Simulation summary

When randomly distributed Cu_Mo substitutional defects in Mo (molybdenum) (space group Im-3m, cubic) (defect-to-lattice-site ratio 3.0:100) is calculated with PBEsol, the root mean square deviation (RMSD) of atomic positions from the lattice sites is 0.03 Å and the largest principal strain against the perfect crystal at equal volume, in any cell, uncertain by up to 2 points is 0.1 %.

When randomly placed Zr atoms on Si sites in NiSi (space group Pnma) (6.2 per 100 lattice sites, or 12% of the Si sites) is calculated with PBEsol (remark: many defects may have changed form on relaxing; a cell changed shape, which a film might not allow), the root mean square deviation (RMSD) of atomic positions from the lattice sites is 0.31 Å and the largest principal strain against the perfect crystal at equal volume, in any cell, uncertain by up to 2 points is 3.6 %.